Simulation summary

Crystal  System  Functional  Remark  ΔE_TS (vs. separated reactants) [eV]  Energy barrier with respect to the adsorbed state [eV]  Shift of the transition-state energy by the inhibitor, inhibited less uninhibited surface, each at its best site [eV]  ΔE, separated reactants → adsorbed products [eV]  net reaction energy with reactants and products at infinite separation [eV]
amorphous SiO₂ film surface with an areal OH density of 4.1/nm²  reaction Ru(tmm)(CO)3 → Ru(tmm)(CO)2* + CO (Ru(tmm)(CO)3 = tricarbonyl(trimethylenemethane)ruthenium) at a full inhibitor layer of butyl(dimethylamino)dimethylsilane (bound by SiMe2(nBu)(NMe2) + H* → SiC6H15* + C2H7N; 2.1 per nm²), less one molecule per cell,, 1.45 nm² cell  rev-vdW-DF2//r²SCAN+rVV10  not checked against measurements; one patch of a glass that a learned potential made; the slab has a lower form  1.22  1.79  0.13  1.00  1.16